Calculations on Al$_4$CN$_3$Ti$_8$ in P2/m, #10 (+2% (001) biaxial strain) with PET-OMAD-S (machine-learned potential) yield a ΔE vs. the undeformed cell of 9.425 meV per atom and a mean in-plane stress (negative in compression) of 5.669 GPa. With DFT (r2SCAN), we obtain for MgCu2-type Pt$_2$Sr (remark: without LO-TO splitting) a highest phonon wavenumber at q = 0 (without LO–TO splitting) of 190 cm-1. With DFT (LDA), we obtain for B$_3$C$_3$Ce in R3m, #160 a maximum site-projected spin moment of 0.000 μ_B. Calculations on Hf$_2$N$_6$NbTi$_3$ in Cm, #8 with DFT (PBEsol) yield a cell volume per atom of 10.3 A^3/atom. Calculations on CoCuNi$_2$ in I$\bar{4}$m2, #119 with DFT (PBEsol) yield a magnetization M of 0.69 μB per atom. With WC, we obtain for CoPdRu$_2$Si$_8$ in R3m, #160 (at 9 GPa) a density of states within about 0.4 eV of the Fermi energy of 0.336 states/eV per atom. With PBE+D3, we obtain for ordered Mg$_{0.5}$Zn$_{0.5}$O in P3m1, #156 (P3m1-type order, 17% pairs of dissimilar atoms) a theoretical energy band gap of 1.57 eV. Experiment gives Mg0.5Zn0.5O (alloy) a band gap of 4.5 eV (film, metastable solid solution). Calculations on NiSi$_8$Ti$_7$ in Pm, #6 (+2.4% (001) biaxial strain) with DFT (LDA) yield a density of states within about 0.4 eV of the Fermi energy of 0.634 states/eV per atom. Calculations on MoSeTe in P$\bar{6}$m2, #187 (-3% (0001) biaxial strain) with rev-vdW-DF2 yield an ε$_⊥$ (normal to the (0001) plane) of 1.546 %. With PBEsol+U, we obtain for Ba$_2$O$_6$TiZr in P4/mmm, #123 (with the lattice vectors of Ba$_2$HfZrO$_6$) a K$_0$ of 126 GPa. With DFT (PBEsol), we obtain for TiW$_4$ in R$\bar{3}$m, #166 a density of states within about 0.2 eV of the Fermi energy of 0.430 states/eV per atom. With DFT (PBEsol), we obtain for CsH$_2$LiO$_2$ in Pm, #6 (remark: without LO-TO splitting) a highest phonon wavenumber at q = 0 (without LO–TO splitting) of 3754 cm-1. Calculations on GaN$_6$Sc$_4$Y in Cm, #8 (-0.5% (100) biaxial strain) with mBJ yield a theoretical direct band gap of 1.413 eV. With DFT (PBEsol), we obtain for Li$_2$Pd$_7$Pt$_7$ in C2, #5 (+1.5% (001) biaxial strain) a maximum first-shell bond length around palladium of 2.778 angstrom and an ε$_⊥$ (normal to the (001) plane) of -1.223 %. With revTPSS, we obtain for AlCuTi$_2$ in Cmmm, #65 (at 6 GPa) a density of states within about 0.2 eV of the Fermi energy of 0.994 states/eV per atom and a Fermi velocity averaged over the Fermi surface of 3.102 10⁵ m/s. With DFT (PBEsol), we obtain for HfS$_8$SiZr$_2$ in Pmm2, #25 (with the lattice vectors of HfZr$_2$TiS$_8$) a mean nearest-neighbour (NN) spacing of 2.529 angstrom and an average distance from the Si site to its 8 nearest neighbors of 2.590 angstrom. With DFT (PBEsol), we obtain for sinoite (disilicon dinitride oxide) (-3% (001) biaxial strain) a lowest zone-centre optic mode frequency (negative when imaginary) of 200.9 cm-1, a ⟨ε$_∞$⟩ of 3.461 and a directionally averaged long-wavelength refractive index of 1.860. When unstrained Si2N2O (sinoite, Cmc21) is measured, the refractive index is 1.855 (at 589 nm, greatest principal value). Calculations on hcp Ag in P63/mmc with GFN1-xTB (tight binding) yield a G$_{Hill}$ of 25.70 GPa, an E$_{VRH}$ of 71.63 GPa, an elastic tensor component C$_{11}$ of 144.7 GPa, an elastic tensor component C$_{12}$ of 100.2 GPa, an elastic tensor component C$_{13}$ of 89.52 GPa and an elastic tensor component C$_{33}$ of 163.4 GPa. In the lab, Ag (Fm-3m) shows a shear modulus of 30.3 GPa (293 K, isotropic aggregate) and a Young's modulus of 83 GPa (bulk reference value). With DFT (r2SCAN), we obtain for Co$_3$RuSi$_8$ in R$\bar{3}$m, #166 a density of states within about 0.4 eV of the Fermi energy of 0.336 states/eV per atom. Calculations on AgI$_2$Rb in P$\bar{3}$m1, #164 (with the lattice vectors of RbAgBr$_2$) with DFT (PBEsol) yield a mean nearest-neighbour (NN) spacing of 3.011 angstrom and an average distance from the I site to its 3 nearest neighbors of 2.906 angstrom. Calculations on CGe$_2$Si in P$\bar{4}$m2, #115 with optB86b-vdW yield a density of states within about 0.2 eV of the Fermi energy of 0.063 states/eV per atom. Calculations on ordered Sn$_{0.5}$Si$_{0.5}$O$_2$ in P2$_1$, #4 (under uniaxial strain of +1.5% in the [010] direction) with DFT (PBE) yield a theoretical direct band gap of 2.563 eV. Calculations on S$_5$Se$_3$SnTaZr$_2$ in P3m1, #156 with DFT (PBE) yield a density of states within about 0.4 eV of the Fermi energy of 0.429 states/eV per atom. With DFT (r2SCAN), we obtain for MoSi$_6$W$_2$ in C222, #21 (+0.8% (100) biaxial strain) a ΔE vs. the undeformed cell of 2.729 meV per atom and a mean in-plane stress (negative in compression) of 4.147 GPa. With PET-MAD-S 1.6 (machine-learned potential), we obtain for ordered Hg$_{0.5}$Zn$_{0.5}$Te in R3m, #160 ((0001) biaxial strain, ε$_∥$ = +2.4%, ε$_⊥$ = 0) a lowest zone-centre optic mode frequency (negative when imaginary) of 30.23 cm-1. With DFT (PBEsol), we obtain for N$_3$Sc$_2$Y in P$\bar{3}$m1, #164 (remark: without LO-TO splitting) a highest phonon wavenumber at q = 0 (without LO–TO splitting) of 616 cm-1. With DFT (r2SCAN), we obtain for N$_5$Ti$_3$V$_2$ in R$\bar{3}$m, #166 (at 5 GPa) a cell volume per atom of 9.0 A^3/atom. Calculations on ordered Ta$_{0.5}$Nb$_{0.5}$Sb in Imm2, #44 with PET-MAD-S 1.6 (machine-learned potential) yield a K$_0$ of 119 GPa. Calculations on AlBN$_4$Y$_2$ in Pm, #6 with DFT (PBE) yield an electron band mass of 0.54 mₑ. Calculations on ordered W$_{0.5}$Mo$_{0.5}$O$_2$ in Cm, #8 (at 2 GPa) with rev-vdW-DF2 yield a hole effective mass (harmonic mean over directions) of 0.440 mₑ. With DFT (PBE), we obtain for tetragonal CaTiO3 in I4/mcm (remark: doubtful) an electron band mass of 0.78 mₑ. With PET-OMat-S (machine-learned potential), we obtain for H$_6$SiZn in Imma, #74 a cell volume per atom of 12.1 A^3/atom.